Computed values

Formula & Symmetry & System & Theory & Remark & Result \\
\hline
WSi$_3$C$_4$ & No. 38 & - & HSE12s & without LO-TO splitting & highest-frequency Γ mode without LO–TO splitting 881 cm⁻¹ \\
ordered In$_{0.5}$GaAl$_{0.5}$NAs & No. 6 & P = 6 GPa & HSE06 & - & near-Fermi-level density of states (DOS, window half-width ≈ 0.2 eV) 0.085 states/eV per atom \\
rhombohedral perovskite potassium niobate & - & +0.75% uniaxial strain parallel to [1-100] & TM & doubtful: the cells may differ in a second way, such as a distortion that only some of them made, so their differences needn't come from the stated change & energy relative to the unstrained structure 0.026 meV per atom; σ$_{uniaxial}$ (tensile > 0) 0.351 GPa \\
YNiRh & P-6m2 & - & HSE06 & - & near-Fermi-level density of states (DOS, window half-width ≈ 0.2 eV) 0.222 states/eV per atom; mean Fermi velocity ⟨v$_F$⟩ 3.872 10⁵ m/s; Hill shear modulus 41.28 GPa; Young's modulus (Voigt–Reuss–Hill average) 111.2 GPa; elastic stiffness constant C$_{11}$ 216.5 GPa; elastic stiffness constant C$_{12}$ 142.3 GPa \\
ordered Hf$_{0.5}$Ti$_{0.5}$Se$_2$ & No. 10 & - & r²SCAN+D3(BJ) & - & wavenumber of the lowest-lying optical phonon at the Brillouin zone centre (negative if imaginary) -47.97 cm⁻¹ \\
Cs2PbCl5Br & I4mm & - & PBEsol+D3 & doubtful & directional harmonic mean hole mass ⟨1/m$_h$*⟩⁻¹ 1.208 m_e \\
Si$_2$CGe & No. 122 & (001) biaxial strain, ε = -0.75% & PBEsol & - & energy relative to the unstrained structure 1.278 meV per atom; average in-plane stress (tensile positive) -1.797 GPa \\
Cu$_2$In & No. 63 & - & HISS & - & wavenumber of the lowest-lying optical phonon at the Brillouin zone centre (negative if imaginary) 82.84 cm⁻¹ \\